Calculated properties

| Compound | Case | Theory | Mean electron effective mass [electron masses] |
|---|---|---|---|
| 1T-tin diselenide | nanosheet, 5-layer slab | LDA | 0.32 |